formula	symmetry	method	result
La₃YSc₄O₁₂	No. 6	r²SCAN with spin–orbit coupling	spin splitting ΔEVB 0.00 meV; valence-band spin-splitting constant 0.09 eV Å; spin splitting of the conduction band 0.00 meV
CaY₂O₄	No. 62	r²SCAN with spin–orbit coupling	spin splitting ΔEVB 0.00 meV; valence-band spin-splitting constant 0.00 eV Å; spin splitting of the conduction band 0.00 meV; conduction band spin splitting parameter αc 0.00 eV Å
Sr₃Sn₂O₇	No. 139	r²SCAN with spin–orbit coupling	spin splitting ΔEVB 0.00 meV; valence-band spin-splitting constant 0.00 eV Å; spin splitting of the conduction band 0.00 meV; conduction band spin splitting parameter αc 0.00 eV Å
K₂LiInP₂	No. 72	r²SCAN with spin–orbit coupling	spin splitting ΔEVB 0.00 meV; valence-band spin-splitting constant 0.00 eV Å; spin splitting of the conduction band 0.00 meV; conduction band spin splitting parameter αc 0.00 eV Å
CaMgCdF₆	No. 102	r²SCAN with spin–orbit coupling	spin splitting ΔEVB 6 meV; valence-band spin-splitting constant 0.11 eV Å; spin splitting of the conduction band 0.00 meV
C6H6AgN3O5	P-1	r²SCAN with spin–orbit coupling	spin splitting ΔEVB 0.00 meV; valence-band spin-splitting constant 0.00 eV Å; spin splitting of the conduction band 0.00 meV; conduction band spin splitting parameter αc 0.00 eV Å
C₁₅H₁₂N₄O₄S	No. 2	r²SCAN with spin–orbit coupling	spin splitting ΔEVB 0.00 meV; valence-band spin-splitting constant 0.00 eV Å; spin splitting of the conduction band 0.00 meV; conduction band spin splitting parameter αc 0.00 eV Å
Rb₅I₃Br₂	No. 12	r²SCAN with spin–orbit coupling	spin splitting ΔEVB 0.00 meV; valence-band spin-splitting constant 0.00 eV Å; spin splitting of the conduction band 0.00 meV; conduction band spin splitting parameter αc 0.00 eV Å
CsHgSbCl₆	No. 149	r²SCAN with spin–orbit coupling	spin splitting ΔEVB 6 meV; spin splitting of the conduction band 0.00 meV
Rb₂LiPCl₆	No. 225	r²SCAN with spin–orbit coupling	spin splitting ΔEVB 0.00 meV; valence-band spin-splitting constant 0.00 eV Å; spin splitting of the conduction band 0.00 meV; conduction band spin splitting parameter αc 0.00 eV Å
zinc silicate phase II	-	r²SCAN with spin–orbit coupling	spin splitting ΔEVB 9 meV; spin splitting of the conduction band 0.00 meV
Cs₂KCa₂Cl₇	No. 139	r²SCAN with spin–orbit coupling	spin splitting ΔEVB 0.00 meV; valence-band spin-splitting constant 0.00 eV Å; spin splitting of the conduction band 0.00 meV; conduction band spin splitting parameter αc 0.00 eV Å
Ba₃CeS₇	No. 44	r²SCAN with spin–orbit coupling	spin splitting ΔEVB 0.00 meV; spin splitting of the conduction band 88 meV
Na4CaU3N8	R-3m	r²SCAN with spin–orbit coupling	spin splitting ΔEVB 0.00 meV; valence-band spin-splitting constant 0.00 eV Å; spin splitting of the conduction band 0.00 meV; conduction band spin splitting parameter αc 0.00 eV Å
C9H16N2O7S	P21	r²SCAN with spin–orbit coupling	spin splitting ΔEVB 0.00 meV; spin splitting of the conduction band 0.00 meV
IrTe2Br	R3m	r²SCAN with spin–orbit coupling	spin splitting ΔEVB 0.00 meV; spin splitting of the conduction band 60 meV; conduction band spin splitting parameter αc 0.47 eV Å